{"formula": "Ta2Ni3", "sg": "P4/nmm", "xc": "EAM (force field)", "remark": "doubtful: it relaxed to a cell whose proportions differ from the given one's by over 8%; without LO-TO splitting", "top optical phonon [cm⁻¹]": 251}
{"formula": "Be₃Mn₄S₆Se", "sg": "R3m, #160", "xc": "PET-OMat-S (machine-learned potential)", "remark": "without LO-TO splitting", "top optical phonon [cm⁻¹]": 590}
{"formula": "CoH₆LiPb", "sg": "P3m1, #156", "xc": "MACE-MPA-0 (machine-learned potential)", "remark": "without LO-TO splitting", "top optical phonon [cm⁻¹]": 1875}
{"formula": "CoIrRhV", "sg": "Pmmm, #47", "xc": "PBEsol", "remark": "without LO-TO splitting", "top optical phonon [cm⁻¹]": 248}
{"formula": "Cu₅Pt", "sg": "P2/m, #10", "xc": "MACE-MPA-0 (machine-learned potential)", "remark": "without LO-TO splitting", "top optical phonon [cm⁻¹]": 237}
{"formula": "CoCuNiZr", "sg": "Pmmm, #47", "xc": "HSE06", "remark": "without LO-TO splitting", "top optical phonon [cm⁻¹]": 246}
{"formula": "ScAgGe2", "sg": "P4/nmm", "xc": "PBEsol", "remark": "without LO-TO splitting", "top optical phonon [cm⁻¹]": 236}
{"formula": "ordered Mg₀.₅Zn₀.₅Se₀.₅Te₀.₅", "sg": "R3m, #160", "xc": "WC", "remark": "without LO-TO splitting", "top optical phonon [cm⁻¹]": 306}
{"formula": "ordered Ta₀.₅Nb₀.₅As", "sg": "P3m1, #156", "xc": "PET-MAD-S 1.6 (machine-learned potential)", "remark": "without LO-TO splitting", "top optical phonon [cm⁻¹]": 313}
{"formula": "Sc2Rh4Au2B", "sg": "I4/mmm", "xc": "MACE-MPA-0 (machine-learned potential)", "remark": "without LO-TO splitting", "top optical phonon [cm⁻¹]": 502}
{"formula": "Ca₆Cd₂N", "sg": "Fm3̄m, #225", "xc": "PET-OMat-S (machine-learned potential)", "remark": "without LO-TO splitting", "top optical phonon [cm⁻¹]": 336}
{"formula": "C₇H₅Bi", "sg": "Pc, #7", "xc": "rVV10", "remark": "without LO-TO splitting", "top optical phonon [cm⁻¹]": 3347}
{"formula": "HgMn₈Ta₃", "sg": "P3m1, #156", "xc": "MACE-MPA-0 (machine-learned potential)", "remark": "without LO-TO splitting", "top optical phonon [cm⁻¹]": 264}
{"formula": "Hg₃Mg₂Se₇Zn₂", "sg": "R3m, #160", "xc": "SevenNet-0 (machine-learned potential)", "remark": "without LO-TO splitting", "top optical phonon [cm⁻¹]": 262}
{"formula": "cadmium dibromide (CdBr₂)", "case": "2D slab", "xc": "PBEsol", "remark": "without LO-TO splitting", "top optical phonon [cm⁻¹]": 180}
{"formula": "C₁₆H₁₂N₂O₈PtS₄", "sg": "P1̄, #2", "case": "4 GPa", "xc": "HSE06+D3(BJ)", "remark": "doubtful: the cell isn't fully relaxed; without LO-TO splitting", "top optical phonon [cm⁻¹]": 3296}
{"formula": "C₁₀H₅FN₂", "sg": "P1̄, #2", "case": "1.5 GPa", "xc": "r²SCAN+D3(BJ)", "remark": "without LO-TO splitting", "top optical phonon [cm⁻¹]": 3238}
{"formula": "Al₄Au₃Ru", "sg": "P4/mmm, #123", "xc": "MACE-MPA-0 (machine-learned potential)", "remark": "without LO-TO splitting", "top optical phonon [cm⁻¹]": 290}
{"formula": "InAg6Al", "sg": "P4/mmm", "xc": "SevenNet-l3i5 (machine-learned potential)", "remark": "without LO-TO splitting", "top optical phonon [cm⁻¹]": 158}
{"formula": "Cd₃Hg₂Te₆Zn", "sg": "P3m1, #156", "xc": "r2SCAN", "remark": "without LO-TO splitting", "top optical phonon [cm⁻¹]": 178}
{"formula": "CoCu₂Pt₂", "sg": "P3̄m1, #164", "xc": "MACE-MPA-0 (machine-learned potential)", "remark": "without LO-TO splitting", "top optical phonon [cm⁻¹]": 231}
{"formula": "hafnium(IV) carbide (HfC)", "sg": "Fm3̄m, #225", "case": "in the TiC lattice", "xc": "optB88-vdW", "remark": "without LO-TO splitting", "top optical phonon [cm⁻¹]": 618}
{"formula": "Ga₂La", "sg": "P6/mmm, #191", "case": "+1% [11̄00] uniaxial strain", "xc": "HSE06", "remark": "without LO-TO splitting", "top optical phonon [cm⁻¹]": 247}
{"formula": "BaGa₃Pt₂Sr", "sg": "Cm, #8", "xc": "PET-OMat-S (machine-learned potential)", "remark": "without LO-TO splitting", "top optical phonon [cm⁻¹]": 200}
{"formula": "SSeSn₃Te", "sg": "Cm, #8", "xc": "MACE-MPA-0 (machine-learned potential)", "remark": "without LO-TO splitting", "top optical phonon [cm⁻¹]": 196}
{"formula": "CaPb2Hf3O9", "sg": "Cmmm", "xc": "MACE-MPA-0 (machine-learned potential)", "remark": "without LO-TO splitting", "top optical phonon [cm⁻¹]": 784}
{"formula": "ordered Ba₁.₅Ca₀.₅Ti₂O₅", "sg": "I4/mmm, #139", "xc": "PBEsol", "remark": "without LO-TO splitting", "top optical phonon [cm⁻¹]": 691}
{"formula": "YIr2Ge2", "sg": "P4/nmm", "xc": "PET-OMat-S (machine-learned potential)", "remark": "without LO-TO splitting", "top optical phonon [cm⁻¹]": 289}
{"formula": "Sr3Ga2O6", "sg": "R-3c", "xc": "MACE-MPA-0 (machine-learned potential)", "remark": "without LO-TO splitting", "top optical phonon [cm⁻¹]": 659}
{"formula": "BaO₄Pb₃", "sg": "Cmmm, #65", "xc": "MACE-MPA-0 (machine-learned potential)", "remark": "without LO-TO splitting", "top optical phonon [cm⁻¹]": 364}
{"formula": "CdV2O6", "sg": "Amm2", "xc": "PBEsol", "remark": "without LO-TO splitting", "top optical phonon [cm⁻¹]": 1053}
{"formula": "KLaTe₄", "sg": "P4/nbm, #125", "xc": "PBEsol", "remark": "without LO-TO splitting", "top optical phonon [cm⁻¹]": 172}